When the surface reaction Si2H6(ads) → SiH3SiH2(ads) + H(ads) on ScSi(010) with mixed Sc/Si termination (c < a < b) is calculated with RPBE//rev-vdW-DF2, the transition-state energy relative to the adsorbed reactant is 0.26 eV and the E_TS − E(gas-phase reactant) is -0.70 eV.